Computed values

We ran B2GP-PLYP-D3(BJ)//ωB97X-D3(BJ) on gaseous CoCp(PMe3)⁺ (quartet, cation of: (cyclopentadienyl)(trimethylphosphine)cobalt) (remark: the doublet is spin-contaminated, so the true gap may differ much) and found that its relative electronic energy of the doublet state (quartet = 0) is 0.59 eV.